- TiMoCo<sub>6</sub> in P4/mmm, #123, P4/mmm-ordered, unlike-pair fraction 33%: r2SCAN meta-GGA calculated band gap 0.0 eV
- CrRh in Pmma, #51: vdW-DF3-opt2 calculated band gap 0.0 eV
- Ge2Sn3S6Se4 in P3m1, on the lattice of Ti2Sn3S6Se4: HSE06+D3(BJ) calculated band gap 0.9 eV
- In<sub>4</sub>CaBi<sub>2</sub> in C2/m, #12, at the lattice parameters of Li<sub>4</sub>CaBi<sub>2</sub>: HSE06 hybrid DFT calculated band gap 0.0 eV
- Mg<sub>3</sub>Sn<sub>2</sub>ZnO<sub>6</sub> in P4mm, #99, 4.5 GPa: DD-r2SCANH calculated band gap 3.0 eV
- Pb5ZnSe6 in C2/m: DFT-LDA calculated band gap 0.5 eV
- SnGe<sub>3</sub>Se<sub>3</sub>Te in Amm2, #38, (100) plane strained biaxially by +2%: vdW-DF-C09 calculated band gap 0.2 eV
- SrMg<sub>6</sub>Al<sub>2</sub> in P4/mmm, #123, (001) plane strained biaxially by +0.75%: N12-SX calculated band gap 0.0 eV
- C12H10Cl2ZnN2O4 in P-1, +1.5% uniaxial strain along [100]: HSE06+D3 calculated band gap 3.7 eV
- H3PO4 in Cm: DD-RSH-CAM calculated band gap 11.1 eV
- PdCu<sub>5</sub> in P-62m, #189: WC calculated band gap 0.0 eV
- CmO<sub>2</sub> in Fm-3m, #225: HSE06 hybrid DFT (remark: doubtful) calculated band gap 0.0 eV
- TaRhCu<sub>2</sub>Ni<sub>2</sub> in Imm2, #44: revTPSS calculated band gap 0.0 eV
- C<sub>26</sub>H<sub>26</sub>S<sub>2</sub> in P-1, #2: DD-r2SCANH calculated band gap 4.2 eV
- ZrAuIn in P4<sub>2</sub>/mmc, #131: r2SCAN meta-GGA calculated band gap 0.0 eV
- Mn<sub>2</sub>IrCo<sub>2</sub>PdGa<sub>2</sub> in P-4m2, #115, 8 GPa: PBEsol+DMFT calculated band gap 0.0 eV
- Si<sub>5</sub>Ge<sub>3</sub>C<sub>2</sub> in Cm, #8, 9 GPa: GFN1-xTB (tight binding) calculated band gap 0.0 eV
- Ta<sub>2</sub>NbVC<sub>3</sub> in Cm, #8: LAK calculated band gap 0.0 eV
- CsRbSnI<sub>6</sub> in I-4m2, #119: DFT (PBEsol) calculated band gap 0.0 eV
- MAX-phase V<sub>2</sub>GaC, +2% (0001) biaxial strain, out-of-plane dimension fixed: HSE06 hybrid DFT calculated band gap 0.0 eV
- SrNbS<sub>3</sub> in Pm-3m, #221: DFT (PBEsol) calculated band gap 0.0 eV
- AsAt3 in R-3: DD-r2SCANH calculated band gap 2.1 eV
- In<sub>2</sub>Ga<sub>3</sub>Al<sub>3</sub>Sb<sub>8</sub> in P3m1, #156: GW (G0W0 from HSE06) calculated band gap 0.9 eV
- RbCaVI2Cl4 in C2, no spin: mBEEF calculated band gap 0.0 eV
- Li<sub>2</sub>RhGa in F-43m, #216, (001) plane strained biaxially by -2.4%: GW (G0W0 from PBEsol) calculated band gap 0.0 eV
- NaHg2AlS4 in I-42m: M06-SX calculated band gap 2.2 eV
- Fe3Pt2 in I4/mmm, on the lattice of Fe3Co2: DFT (PBEsol) calculated band gap 0.0 eV
- In<sub>8</sub>AlGaP<sub>6</sub>Sb<sub>4</sub> in C2, #5, [100]–[010] shear strain: +3%: HSE03+SOC calculated band gap 0.3 eV
- SiSe<sub>2</sub> in I4/mcm, #140: PBEsol+D3(BJ)+SOC calculated band gap 1.9 eV; vs lab value: SiSe2 (phase not stated): band gap 2.4 eV
- AsS in C2/c, at 6 GPa: DFT-LDA calculated band gap 1.0 eV; vs lab value: AsS (realgar, P21/c) at ambient pressure: optical gap 2.4 eV (photoconductivity)
- Sn<sub>2</sub>Pb<sub>2</sub>SSe<sub>3</sub> in P3m1, #156, 1.5 GPa: HSE06 hybrid DFT calculated band gap 1.1 eV
- γ-Y<sub>2</sub>Si<sub>2</sub>O<sub>7</sub>: DD-r2SCANH calculated band gap 8.3 eV